Calculated properties

Task: estimate the GW (G₀W₀@HSE06) result for AlGaS₂Se (Cm, #8) (+1% biaxial strain in the (100) plane, other dimensions held).
Answer: computed band gap E_g 3.63 eV

Task: estimate the HSE06 result for AcHNaSb (P-6m2, #187) (-1% uniaxial strain along [0001]).
Answer: computed band gap E_g 1.09 eV

Q: What does vdW-DF2 give for BaAlAuGa2 (Imm2)?
A: The density of electronic states g(E) within roughly 0.2 eV on either side of the Fermi level is 0.445 states/eV per atom.

Q: What does r2SCAN give for FeLiO₃ (R-3, #148)?
A: The minimum optical phonon frequency ω_min at the Γ point (imaginary modes negative) is 203.4 cm⁻¹.